compound	symmetry	system	method	result
IrIn6Bi2	Amm2	Mössbauer hyperfine parameters of 193Ir	r2SCAN+rVV10	quadrupole splitting (Ir) -0.44 mm/s; field gradient Vzz (Ir) -2.77 ×10²¹ V/m²; field gradient's asymmetry (Ir) 0.39
Mn2FeAlC	P4/mmm	-	r2SCAN with spin–orbit coupling	orbital moments (spins along [0.10 0.10 1], Mn) 0.013 μB; orbital moments (spins along [0.10 0.10 1], Fe) 0.055 μB; orbital moments (spins along [1 −1 0], Mn) 0.011 μB; orbital moments (spins along [1 −1 0], Fe) 0.039 μB
Ti2FeCo3	R-3m	-	r2SCAN with spin–orbit coupling	magnetic anisotropy constant 0.31 MJ/m³; magnetic anisotropy energy 0.037 meV per magnetic atom; magnetic anisotropy field 1.1 T; magnetic hardness parameter 0.88; bound on the energy product 102 kJ/m³
V2Ni8Pt	C2/m	-	r2SCAN with spin–orbit coupling	orbital moments (spins along [0.03 0 1], V) -0.018 μB; orbital moments (spins along [0.03 0 1], Pt) 0.021 μB; orbital moments (spins along b, Pt) 0.028 μB